Computed values

With harmonic transition-state theory on RPBE//rev-vdW-DF2, we obtain for the reaction Ru(CH2CHCH2)2(cod)* → Ru(CH2CHCH2)(CH2CCH2)(cod)* + H* on Ru(0001) precovered with 7.5 O per nm² (1.59 nm² cell, cod: 1,5-cyclooctadiene) (remark: any barrier to entering the layer is left out; may be too fast, as any rise to the separated fragments isn't counted) a log10 γ (reaction probability per gas-phase collision with the surface, no blocking by the layer, 300 °C) of -17.6.

Calculations on the reaction MoOF4* → MoOF3* + F* on Mo(110) precovered with 7.1 CH3 per nm² (1.12 nm² cell) with harmonic transition-state theory on optB88-vdW//rev-vdW-DF2 (remark: the same calculation in rev-vdW-DF2 missed its lab check on clean surfaces' barriers; the barrier may be too high, as the path starts above the reactants' lowest state; the layer rearranges into a higher form than its reference, and a lower one may exist; any barrier to entering the layer is left out; may be too fast, as any rise to the separated fragments isn't counted) yield a log10 γ (reaction probability per gas-phase collision with the surface, no blocking by the layer, 300 °C) of 0.0.

Calculations on H2O2* dissociation into OOH* + H* on the Ir(111) surface at an acac coverage of 3.1 nm⁻² (1.61 nm² cell, acac: acetylacetonate) with harmonic transition-state theory on rev-vdW-DF2 (remark: this method missed its lab check on clean surfaces' barriers; the layer has a lower arrangement that the search missed; the search may have missed a lower arrangement of the layer; any barrier to entering the layer is left out) yield a log10 γ (reaction probability per gas-phase collision with the surface, no blocking by the layer, 300 °C) of -3.7.